Computed values

At the r2SCAN+D4 level, Cl2O [I41/amd] shows a volume of 21.7 Å³/atom.
According to r2SCAN+rVV10, Cs4KBr5 [I-4m2] has a volume of 39.7 Å³/atom.
According to r2SCAN+U, F8Li2Ni3 [No. 53] has a volume of 11.1 Å³/atom.
According to r2SCAN meta-GGA, SnTi2Zr [No. 131] has a volume of 19.7 Å³/atom.
At the r2SCAN meta-GGA level, Be3N4W [No. 31] shows a volume of 8.9 Å³/atom.
According to r2SCAN meta-GGA, EuSO4 [F-43m] has a volume of 15.0 Å³/atom.
According to r2SCAN+rVV10, Na2MnN2 [I-4] has a volume of 12.8 Å³/atom.
At the r2SCAN+U level, terbium iron borate [No. 155] shows a volume of 10.0 Å³/atom.
At the r2SCAN meta-GGA level, C14 Be2W (no spin) shows a volume of 10.4 Å³/atom.
According to r2SCAN meta-GGA, matlockite-type strontium fluoroiodide has a volume of 27.7 Å³/atom.
At the r2SCAN+rVV10 level, AsCl2F [No. 2] shows a volume of 24.7 Å³/atom.
At the r2SCAN+rVV10 level, AgKO2 [No. 47] shows a volume of 15.2 Å³/atom.
According to r2SCAN meta-GGA, Hf3Pt [No. 223] has a volume of 19.5 Å³/atom.
According to r2SCAN meta-GGA, TiZnGe [P63/mmc] has a volume of 15.3 Å³/atom.
At the r2SCAN meta-GGA level, B6Co21Ir2 [No. 225] shows a volume of 9.8 Å³/atom.
At the r2SCAN meta-GGA level, Ba2Ca5 [No. 139] shows a volume of 49.7 Å³/atom.